Calculated properties

Calculations on a Nb atom occupying a Cr lattice site in Cr3Ir (#223) (1 out of 24) with MACE-MPA-0 (machine-learned potential) yield a ΔE_sub of -0.19 eV.
Calculations on neutral interstitial H in YIr4Ge6 (#121) (33 atoms per supercell) with DFT (r2SCAN) yield a greatest distance moved by any host atom of 0.271 Å.
With hybrid DFT (HSE06), we obtain for Mg3Ta2TiOs6 (#65) a mean density of states in a window of roughly ±0.4 eV centred on E_F of 0.587 states/eV per atom, an isotropic shear modulus μ (Hill approximation) of 106.1 GPa, a Hill-averaged Young's modulus of 272.5 GPa, a highest Gamma-point phonon wavenumber of the calculated cell of 350.9 cm⁻¹, a VRH Poisson's ratio of 0.284 and a longitudinal wave velocity of the polycrystalline aggregate of 4.867 km s⁻¹.
Calculations on a 2D sheet of InGaSe2 (#156) (3-layer slab) with HSE06@PBE yield a calculated min. direct gap of 1.545 eV.
Calculations on a Sb atom occupying a Se lattice site (6-fold site) in BaMnZnSe3 (#63) (1 out of 18) with hybrid DFT (HSE06) (remark: not the ground state) yield a calculated largest gap near E_F of 0.643 eV, a total spin magnetic moment of the cell of 29 μB and a largest local magnetic moment (spin contribution) of 4.663 μB.
Calculations on a Pt atom occupying a Cu lattice site in CoAu2CuSn4 (#10) (1 out of 4) with GAM yield a mean density of states in a window of roughly ±0.4 eV centred on E_F of 0.492 states/eV per atom.
Calculations on the (100) face of BaPtNiAl5 (#44) (10.3 Å thick layer) with DFT (r2SCAN) yield a ⟨d_NN⟩ of 2.538 Å, an extent of the slab's atomic coordinates along the surface normal of 8.778 Å and a minimum distance between any two atoms of 2.243 Å.
Calculations on a 2D sheet of Mn2GeI6 (#162) (2-layer slab) with r2SCAN+rVV10 (remark: not the ground state) yield an energy of cleavage of 0.22 J/m^2.
With DFT-PBEsol, we obtain for Ba substituting for Cs in CsAuNH3 (C2/c) (1 in 8) (remark: doubtful) a total spin magnetic moment of the cell of 0.250 μB and a largest local magnetic moment (spin contribution) of 0.011 μB.
Calculations on a neutral missing O atom (site 2 of 2) in YLuSc2O6 (#146) (40-atom supercell, referenced to the pure elements) with DFT (r2SCAN) yield a defect formation enthalpy ΔH_f of 7.10 eV.
Calculations on Hf3Zr5C2N2 (#5) with MACE-MPA-0 (machine-learned potential) yield a formation enthalpy of -0.94 eV atom⁻¹.
With DFT (r2SCAN), we obtain for Sb substituting for S in TiPt2SSe5 (P3m1) (1 in 4) (remark: doubtful: it includes the strain energy of another functional's geometry) a ΔE_sub of 0.56 eV.
With DFT (r2SCAN), we obtain for FeAg3F7 (#65) (remark: not the ground state) a mean density of states in a window of roughly ±0.4 eV centred on E_F of 0.345 states/eV per atom, a spin polarization near E_F of 56.57 % and a largest local magnetic moment (spin contribution) of 4.133 μB.
With rVV10, we obtain for a Sb atom occupying a vanadium lattice site (next to 1 S and 5 Se) in Mo2V2S5Se3 (#6) (1 out of 4) (remark: doubtful) a total spin magnetic moment of the cell of 0.527 μB.
Calculations on the (0001) surface of Ag6Al (R-3) (7.0 Å film) with DFT (LDA) (remark: doubtful: it includes the strain energy of another functional's geometry) yield a γ_surf of 1.33 J/m^2.
Calculations on a neutral missing Se atom (site 1 of 8) in Hf2ZrTiSe8 (#156) (36 atoms per supercell) with rVV10 yield a mean density of states in a window of roughly ±0.4 eV centred on E_F of 0.412 states/eV per atom.
With hybrid DFT (HSE06), we obtain for a S atom occupying a N lattice site (next to 3 Mo and 3 V) in V3Mo5N8 (#164) (1 out of 16) a mean density of states in a window of roughly ±0.4 eV centred on E_F of 0.327 states/eV per atom.
With hybrid DFT (HSE06), we obtain for the (11-20) face of PbSnO3 (#167) (5.8 Å thick layer) a γ_surf of 0.30 J/m^2.
Calculations on the (11-20) surface of NiAs-type TiSe (P63/mmc) (6.7 Å film) with WC yield a mean density of states in a window of roughly ±0.2 eV centred on E_F of 0.752 states/eV per atom.
Calculations on a neutral Y antisite on the Pt site (4-fold site) in Y2CrPt3Si4 (#115) (30-atom supercell, referenced to the pure elements) with DFT-PBEsol yield a defect formation enthalpy ΔH_f of 3.74 eV.
Calculations on a neutral missing Al atom in Ti2Cu3Al (#194) (36 atoms per supercell) with DFT-PBEsol yield a mean density of states in a window of roughly ±0.4 eV centred on E_F of 0.979 states/eV per atom, a spin polarization near E_F of 22.05 % and a largest local magnetic moment (spin contribution) of 0.992 μB.
With PET-OMAD-S+D3(BJ) (machine-learned potential), we obtain for the (110) face of HfNH (#216) (8.7 Å thick layer) a γ_surf of 2.26 J/m^2.
Calculations on the (100) face of In5Cl3I2 (#12) (6.3 Å thick layer) with hybrid DFT (HSE06) yield a calculated electronic band gap of 2.57 eV.
Calculations on the (001) face of MgTi4O8 (#216) (12.6 Å thick layer) with HISS yield a mean density of states in a window of roughly ±0.2 eV centred on E_F of 0.082 states/eV per atom.
Calculations on a Fe atom occupying a Mg lattice site (site 2 of 2) in Mg3V2O8 (#64) (1 out of 6) with DFT (r2SCAN) yield a total spin magnetic moment of the cell of 4 μB and a largest local magnetic moment (spin contribution) of 3.496 μB.
With PBEsol+SOC, we obtain for LaCo2Pt2Si (#65) a net magnetic moment μ of 0.28 μB per atom.
With DFT (r2SCAN), we obtain for an In atom occupying a Si lattice site in MgSiO3 post-perovskite (1 out of 12) a ΔE_sub of 6.62 eV.
Calculations on a Re atom occupying a Mo lattice site in TaMoIr2Co4 (#38) (1 out of 4) with DFT-PBEsol yield a mean density of states in a window of roughly ±0.4 eV centred on E_F of 0.822 states/eV per atom, a spin polarization near E_F of -0.40 %, a total spin magnetic moment of the cell of 2.154 μB and a largest local magnetic moment (spin contribution) of 0.279 μB.
With BEEF-vdW, we obtain for Hf6CoPd2 (Amm2) a mean density of states in a window of roughly ±0.2 eV centred on E_F of 1.054 states/eV per atom.
Calculations on Ge substituting for C (site 2 of 2) in Ti4C3O (Cmmm) (1 in 12) with hybrid DFT (HSE06) yield a ΔE_sub of 4.24 eV.
With mBEEF, we obtain for a Ba atom occupying a La lattice site in La3Pd4 (#148) (1 out of 12) (remark: doubtful: it includes the strain energy of another functional's geometry) a ΔE_sub of 0.99 eV.
Calculations on a N atom occupying an O lattice site (site 4 of 4) in GdBiO3 (#8) (16.7% N doping) with DFT-PBEsol yield a lattice constant a of 9.133 Å, a cell length b of 8.607 Å, a length of lattice vector c of 4.344 Å, a ⟨d⟩ from the doped site to its 3 NNs of 2.354 Å and a volume change per atom of 1.025 %.